Computed values

| Formula | Space group | System | Theory | Remark | Result |
|---|---|---|---|---|---|
| rutile SnO2 | P42/mnm | Nb migration by the vacancy mechanism, path: the lowest for long-range travel along one line, on Sn's site, paired with a vacancy of Sn, charge -3 | DFT-r2SCAN | not checked against measurements | E<sub>mig</sub> 3.86 eV; migration volume (positive if pressure raises the barrier) 0.3 Å3; ∂E<sub>m</sub>/∂ε<sub>biax</sub> in the (001) plane, tensile strain positive -34 meV/%; lower limit over orientations of the slope of hopping barrier versus tensile strain, uniaxial loading along [100] -110 meV/%; maximum strain derivative of the migration barrier over orientations, uniaxial stress along [100] (tensile strain positive) 96 meV/% |
| WC | P-6m2 | osmium diffusing by the vacancy mechanism, substituting for W, as a complex with a vacant W site | optB86b-vdW on r2SCAN geometries | not checked against measurements; activation energies built on it missed their lab check | migration barrier E<sub>m</sub> (∥ [001]) 4.25 eV; upper bound on the barrier to 3D long-range migration, E<sub>m</sub> 4.67 eV; highest transition-state energy among the impurity hops, referenced to the ground-state impurity–vacancy complex 2.99 eV |
| diffusion of the interstitial C in bulk C54 TiSi2 | - | - | RPBE+D4 | the same calculation in r2SCAN missed its lab check | E<sub>mig</sub> 1.00 eV |
| HfC | Fm-3m | Fe migration by the vacancy mechanism, on Hf's site, paired with a vacancy of Hf | optB86b-vdW on r2SCAN geometries | not checked against measurements; a lower path may be missing; activation energies built on it missed their lab check | activation energy for migration in three dimensions 4.09 eV; highest transition-state energy among the impurity hops, referenced to the ground-state impurity–vacancy complex 3.95 eV |
| Ti | P63/mmc | Ni migration by the interstitial mechanism | DFT-r2SCAN | not checked against measurements; activation energies built on it missed their lab check | migration barrier E<sub>m</sub> (∥ [001]) 0.06 eV |
| Au | Fm-3m | silver diffusing by the vacancy mechanism, substituting for Au, as a complex with a vacant Au site | optB86b-vdW on r2SCAN geometries | not checked against measurements | activation energy for migration in three dimensions 0.60 eV; highest transition-state energy among the impurity hops, referenced to the ground-state impurity–vacancy complex 0.60 eV; impurity–vacancy binding energy (positive if attractive) -0.01 eV |
| Mo<sub>3</sub>Al | Pm-3n | cadmium diffusing by the vacancy mechanism, substituting for Mo, as a complex with a vacant Mo site | optB86b-vdW on r2SCAN geometries | not checked against measurements; an upper bound; activation energies built on it missed their lab check | migration barrier E<sub>m</sub> (∥ [010]) 3.83 eV; upper bound on the barrier to 3D long-range migration, E<sub>m</sub> 4.28 eV; highest transition-state energy among the impurity hops, referenced to the ground-state impurity–vacancy complex 2.49 eV |
| RuSi | Pm-3m | Li migration by the interstitial mechanism | optB86b-vdW on r2SCAN geometries | not checked against measurements | activation energy for migration in three dimensions 0.36 eV; solution energy at the highest saddle point, relative to bulk Li 5.16 eV; energy of the true interstitial relative to the lowest-energy configuration, in which it occupies a host site 0.34 eV; E<sub>m</sub> for the direct interstitial mechanism, solute never residing on a host site 0.17 eV |
| OsAl | Pm-3m | palladium diffusing by the vacancy mechanism, substituting for Al, as a complex with a vacant Al site | DFT-r2SCAN | not checked against measurements; a lower, disordered structure isn't counted; an upper bound; activation energies built on it missed their lab check | activation energy for migration in three dimensions 4.15 eV; highest transition-state energy among the impurity hops, referenced to the ground-state impurity–vacancy complex 1.24 eV |
| IrO<sub>2</sub> | P4<sub>2</sub>/mnm | chromium diffusing by the vacancy mechanism, substituting for Ir, as a complex with a vacant Ir site | PBEsol on r2SCAN geometries | not checked against measurements; activation energies built on it missed their lab check | activation energy for migration in three dimensions 4.32 eV; highest transition-state energy among the impurity hops, referenced to the ground-state impurity–vacancy complex 2.98 eV |
| TaN | P-62m | interstitial gallium (Ga<sub>i</sub>) diffusion | DFT-r2SCAN | not checked against measurements | migration barrier E<sub>m</sub> (∥ [001]) 3.15 eV; upper bound on the barrier to 3D long-range migration, E<sub>m</sub> 3.31 eV; energy of the true interstitial relative to the lowest-energy configuration, in which it occupies a host site 1.87 eV; E<sub>m</sub> for the direct interstitial mechanism, solute never residing on a host site 1.28 eV |
| diffusion of the O self-interstitial along the (011) twin boundary in monoclinic HfO2 | - | charge state -2 | DD-PBE0 | the same calculation in r2SCAN missed its lab check; no finite-size charge correction; the two grains differ in potential | ΔE<sub>m</sub> ([100]) 1.09 eV; E<sub>a</sub> for in-plane migration perpendicular to [100] 1.09 eV; lowest activation energy for migration along the boundary minus that in the bulk 0.86 eV |
| Ti<sub>3</sub>SiC<sub>2</sub> | P6<sub>3</sub>/mmc | interstitial gold (Au<sub>i</sub>) diffusion | RPBE on r2SCAN geometries | not checked against measurements | in-plane migration barrier, (001) plane 0.09 eV; upper bound on the barrier to 3D long-range migration, E<sub>m</sub> 9.60 eV; solution energy at the highest saddle point, relative to bulk Au 1.50 eV |
| zinc-blende BAs | - | interstitial ruthenium (Ru<sub>i</sub>) diffusion, path: the lowest for long-range travel, charge 0 | DFT-r2SCAN | not checked against measurements | E<sub>mig</sub> 2.07 eV; migration volume (positive if pressure raises the barrier) 6.0 Å3; dE_m/dε for in-plane biaxial strain, (001) plane (ε > 0 in tension, min. over orientations) -116 meV/%; rate of change of the diffusion barrier with equibiaxial tensile strain in the (001) plane, highest value over orientations -17 meV/%; lower limit over orientations of the slope of hopping barrier versus tensile strain, uniaxial loading along [110] -110 meV/%; maximum strain derivative of the migration barrier over orientations, uniaxial stress along [110] (tensile strain positive) 13 meV/% |
| Ta<sub>2</sub>AlC | P6<sub>3</sub>/mmc | beryllium diffusing by the vacancy mechanism, substituting for Al, as a complex with a vacant Al site | DFT-r2SCAN | not checked against measurements; activation energies built on it missed their lab check | in-plane migration barrier, (001) plane 0.69 eV; highest transition-state energy among the impurity hops, referenced to the ground-state impurity–vacancy complex 0.58 eV |
| Nb<sub>2</sub>N | P-31m | hafnium diffusing by the vacancy mechanism, substituting for Nb, as a complex with a vacant Nb site | PBEsol on r2SCAN geometries | not checked against measurements; activation energies built on it missed their lab check | in-plane migration barrier, (001) plane 3.20 eV; upper bound on the barrier to 3D long-range migration, E<sub>m</sub> 3.74 eV; highest transition-state energy among the impurity hops, referenced to the ground-state impurity–vacancy complex 3.00 eV |